DFT results

The reaction O-H* + CoCp2 → O-Co(C5H5)* + CpH (CoCp2 = bis(cyclopentadienyl)cobalt) on TiN(111) with θ(O) = 1 at the next N sites and θ(H) = 1/3 on top of the O (0.93 nm² supercell) was studied in r2SCAN+rVV10 (remark: this method missed its lab check on barriers; from a constrained structure, not a true saddle), where its ΔE‡ (from the adsorbed state) equals 0.70 eV and its apparent activation energy relative to the separated reactants equals -0.23 eV.
Within r2SCAN+rVV10, the reaction O-WCl4* + GeH4 → O-WHCl3* + GeH3Cl (ligand swap with a co-reactant; following O-H* + WCl5 → O-WCl4* + HCl; the grafted W is bonded to one O and one OH of the surface) on α-cristobalite SiO2(101) with 4.9 single silanols per nm² (1.63 nm² cell) (remark: not checked against measurements) is found to have a transition-state energy relative to the adsorbed state of 0.99 eV, a TS energy vs. separated reactants of 0.70 eV and a reverse barrier from the adsorbed products of 0.61 eV.
Within r2SCAN+rVV10, the reaction GeCl4 → GeCl3* + Cl* on pristine Si(100) with tilted dimers in a p(2×2) arrangement (1.18 nm² supercell) (remark: this method missed its lab check on barriers; a lower path may exist; a lower, reacted state exists) is found to have a ΔE‡ (from the adsorbed state) of 0.09 eV.
Within rev-vdW-DF2//r2SCAN+rVV10, the reaction BH3(g) → BH2* + H* (dissociative adsorption) at the two atoms of one dimer (bare Si and bare Si) on Si0.75Ge0.25 (001) surface, 2×1 reconstruction, no adsorbates (2.41 nm² surface cell) (remark: r2SCAN+rVV10 missed its lab check on barriers; one random arrangement of the alloy) is found to have a transition-state energy relative to the adsorbed state of 0.09 eV, a TS energy vs. separated reactants of -1.85 eV and a reverse barrier of 0.03 eV.
The reaction Hf(NMe2)4 → Hf(NMe2)3* + NMe2* (dissociative adsorption) on clean amorphous HfO2 surface (1.19 nm² supercell) was studied in r2SCAN+rVV10 (remark: this method missed its lab check on barriers; a higher saddle may lie on the way; one patch of a glass that a learned potential made; the saddle covers only a later part of the step; the saddle may be that of another motion), where its activation barrier (from the start of the path) equals 0.93 eV, its energy of the transition state with respect to the infinitely separated reactants equals -3.05 eV and its reverse barrier equals 0.11 eV.
Within HSE06-D3(BJ)//r2SCAN+rVV10, the reaction N-H* + HfCp(OMe)3 → N-Hf(OMe)3* + CpH (HfCp(OMe)3 = (cyclopentadienyl)trimethoxohafnium) on amorphous Si3N4 with 4.3 NH2 and 4.3 NH per nm² (1.16 nm² cell) (remark: r2SCAN+rVV10 missed its lab check on barriers; its edge-sharing tetrahedra may be unusually reactive; one patch of a glass that a learned potential made; the slab has a lower form) is found to have a ΔE‡ (from the adsorbed state) of 1.25 eV and an apparent activation energy relative to the separated reactants of -0.11 eV.
Within rev-vdW-DF2//r2SCAN+rVV10, the reaction Ge (adatom) + In (top layer) → Ge (top layer) + In (adatom) (an adatom's exchange into the top layer) on clean InN (10-10) facet (1.61 nm² surface cell) (remark: not checked against measurements) is found to have a forward activation energy of 0.63 eV and a reverse barrier of 1.74 eV.
Within r2SCAN+rVV10, the reaction HfCl4 → HfCl3* + Cl* on bare amorphous Al2O3 surface (1.11 nm² supercell) (remark: this method missed its lab check on barriers; one patch of a glass that a learned potential made) is found to have a ΔE‡ (from the adsorbed state) of 0.47 eV and an apparent activation energy relative to the separated reactants of -2.61 eV.
Within rev-vdW-DF2//r2SCAN+rVV10, the reaction Ta(NMe2)5 → Ta(NMe2)4* + NMe2* (dissociative adsorption) on bare Ru(0001) (1.01 nm² cell) (remark: r2SCAN+rVV10 missed its lab check on barriers; crowded by its periodic images) is found to have a transition-state energy relative to the adsorbed state of 0.37 eV, a TS energy vs. separated reactants of -1.27 eV and an overall activation energy, largest rise from any state to a later one of 0.37 eV.
The reaction O-H* + Hf(MeCp)2Me2 → O-Hf(MeCp)Me2* + MeCpH (Hf(MeCp)2Me2 = dimethylbis(methylcyclopentadienyl)hafnium) on a-Ta2O5 (4.7 OH/nm²) (1.27 nm² supercell) was studied in HSE06-D3(BJ)//r2SCAN+rVV10 (remark: r2SCAN+rVV10 missed its lab check on barriers; one patch of a glass that a learned potential made; the slab has a lower form), where its ΔE‡ (from the adsorbed state) equals 1.49 eV and its apparent activation energy relative to the separated reactants equals -0.21 eV.
Within rev-vdW-DF2//r2SCAN+rVV10, the reaction GeH2(g) + H* → GeH3* (insertion in a surface bond) at a surface Ge atom next to Si on (2×1) phase of H-covered Si(001) (2.36 nm² surface cell) (remark: not checked against measurements) is found to have a transition-state energy relative to the adsorbed state of 0.16 eV, a TS energy vs. separated reactants of -0.83 eV and a reverse barrier of 1.29 eV.
The reaction NH2* → NH* + H* (decomposition of an adsorbed fragment; the group's H moves to a surface C atom that is two bonds from its site) at two neighbouring atoms of a step's edge (C-NH2 and bare C) on otherwise H-covered 4H-SiC(0001) with bilayer steps (2.62 nm² cell) was studied in HSE06-D3(BJ)//r2SCAN+rVV10 with a CCSD(T) cluster correction (remark: r2SCAN+rVV10 missed its lab check on barriers; the reference surface relaxed to a lower form), where its forward activation energy equals 1.47 eV and its reverse barrier equals 1.80 eV.